| formula | symmetry | case | method | total energy per atom referenced to zero strain [meV/atom] | longitudinal stress in uniaxial tension (+) or compression (−) [GPa] |
|---|---|---|---|---|---|
| Pb3SnMgTe5 | R3m | -3% uniaxial strain along [11-20], other dimensions held | GGA-PBEsol | 7.264 | -2.542 |